DFT results

With r²SCAN, we obtain for ThSbTe [P4/nmm] an a of 4.451 Å, a length of lattice vector c of 9.172 Å, a ρ of 8.799 g/cm³, a ⟨dNN⟩ of 3.242 Å, a minimum first-shell coordination distance d_min of Te of 3.299 Å and a maximum first-shell bond length around tellurium of 3.367 Å. With PBEsol, we obtain for tetragonal Sr2HfO4 [I4/mmm] (P = 6 GPa) an a of 4.016 Å, a length of lattice vector c of 12.49 Å, a ρ of 6.888 g/cm³, a ⟨dNN⟩ of 2.121 Å and an average nearest-neighbor distance at the 6-coordinate Hf site of 2.028 Å.